Simulation summary

nitratine (NaNO₃) (R-3c), at a pressure of 8 GPa
functional: DFT-PBEsol
lowest optical phonon frequency at Γ (imaginary shown as negative): -26.66 cm⁻¹

NaC12 (P6/mmm)
functional: DFT (LDA)
formation enthalpy: 0.00 eV per atom

monoclinic Mo7 Ti1 (C2/m), uniaxially strained by -1% along [001]
functional: DFT-r2SCAN
lattice parameter along the a axis: 5.470 Å
b: 8.961 Å
cell length c: 5.391 Å
density: 9.573 g/cm³
nearest-neighbor distance averaged over all atoms: 2.687 Å
shortest bond length from Mo to its first coordination sphere: 2.679 Å

orthorhombic Al2 Cu1 Ni1 (Imm2)
functional: DFT-PBE
N(E) within ~0.2 eV of EF: 0.393 states/eV per atom
avg. Fermi velocity vF: 6.564 10⁵ m/s
isotropically averaged Drude plasma energy: 6.406 eV
directionally averaged resistivity–mean free path product: 9.406 10⁻¹⁶ Ω m²